Simulation summary

Rb2Se3O7 (space group P-1) was studied in r²SCAN, where its hole mass (at 13° from [11−1]) equals 4.8 m_e, its hole mass (at 22° from b) equals 13 m_e and its hole mass (at 27° from the normal to the bc plane) equals 23 m_e.
Within r²SCAN, AgAsS2 (space group C2/c) is found to have a hole mass (along b) of 0.99 m_e, a hole mass (at 16° from [101]) of 1.2 m_e and a hole mass (at 16° from [10−1]) of 1.4 m_e.
Ba2TeS (space group P4/mmm) was studied in r2SCAN+rVV10, where its hole mass (in the ab plane) equals 0.54 m_e and its hole mass (along c) equals 1.2 m_e.
C2H2KN9 (space group P21/c) was studied in r2SCAN+rVV10, where its hole mass (at 6° from [10−1]) equals 2.6 m_e and its hole mass (at 2° from [101]) equals 4.0 m_e.
BaMoF7 (space group P21/m) was studied in r2SCAN+U, where its hole mass (along b) equals 20 m_e.
Within r2SCAN+rVV10, defect chalcopyrite CdIn2Se4 (space group I-4) is found to have a hole mass (in the ab plane) of 0.75 m_e and a hole mass (along c) of 0.83 m_e.
Within r²SCAN, Rb2Ti3O7 (space group P21/m) is found to have a hole mass (along b) of 4.3 m_e and a hole mass (at 5° from the normal to the bc plane) of 16 m_e.
Within r2SCAN+rVV10, LaGaTe2 (space group R-3m) is found to have a hole mass (in the ab plane) of 0.20 m_e and a hole mass (along c) of 0.32 m_e.
Within r²SCAN, CsPr(CO3)2 (space group P-1) is found to have a hole mass (at 13° from [011]) of 9.5 m_e and a hole mass (at 24° from the normal to the bc plane) of 25 m_e.
La2MgMoO6 (space group P21/c) was studied in r2SCAN+U, where its hole mass (at 15° from a) equals 3.1 m_e, its hole mass (along b) equals 10 m_e and its hole mass (at 15° from the normal to the ab plane) equals 16 m_e.
Within r2SCAN+rVV10, C14H15FO3S (space group P-1) is found to have a hole mass (along b) of 4.9 m_e and a hole mass (at 16° from [101]) of 36 m_e.
Within r²SCAN, Am2ReO5 (space group I4/m) is found to have a hole mass (in the ab plane) of 11 m_e and a hole mass (along c) of 21 m_e.
RbScS2 (space group R-3m) was studied in r²SCAN, where its hole mass (in the ab plane) equals 0.54 m_e and its hole mass (along c) equals 5.7 m_e.
Within r2SCAN+rVV10, C2H6N8O4 (space group P-1) is found to have a hole mass (at 20° from the normal to the ac plane) of 7.0 m_e and a hole mass (at 15° from a) of 40 m_e.
Cs2(SH)I (space group P21/m) was studied in r2SCAN+rVV10, where its hole mass (at 3° from the normal to the bc plane) equals 2.6 m_e, its hole mass (along b) equals 5.1 m_e and its hole mass (at 3° from c) equals 6.2 m_e.
Within r2SCAN+U, LiAc2MoO6 (space group P21/c) is found to have a hole mass (at 26° from the normal to the ab plane) of 3.2 m_e, a hole mass (along b) of 3.6 m_e and a hole mass (at 9° from [10−1]) of 5.6 m_e.
Mg2CrBr6 (space group C2/m) was studied in r2SCAN+U+rVV10, where its hole mass (along b) equals 1.0 m_e.
Cs4SrSn3Se9 (space group R3) was studied in r2SCAN+rVV10, where its hole mass (in the ab plane) equals 7.8 m_e and its hole mass (along c) equals 3.8 m_e.
Tl2HgCl4 (space group Pbam) was studied in r2SCAN+rVV10, where its hole mass (along a) equals 1.3 m_e, its hole mass (along b) equals 1.3 m_e and its hole mass (along c) equals 1.4 m_e.
Within r2SCAN+rVV10, Cs2Y2USe6 (space group C2/m) is found to have a hole mass (along b) of 4.4 m_e and a hole mass (along a) of 11 m_e.
Within r²SCAN, SrMnPtO6 (space group P312) is found to have a hole mass (in the ab plane) of 8.9 m_e and a hole mass (along c) of 19 m_e.
AcBiO4 (space group I41/a) was studied in r²SCAN, where its hole mass (in the ab plane) equals 8.2 m_e and its hole mass (along c) equals 5.5 m_e.
Within r2SCAN+U, Mn2O3 (space group P-1) is found to have a hole mass (at 13° from [111]) of 1.1 m_e, a hole mass (at 12° from b) of 2.9 m_e and a hole mass (at 14° from [10−1]) of 5.1 m_e.
Within r²SCAN, Sr2YAgS4 (space group P2/m) is found to have a hole mass (along b) of 0.40 m_e, a hole mass (along [101]) of 0.71 m_e and a hole mass (at 2° from [10−1]) of 5.4 m_e.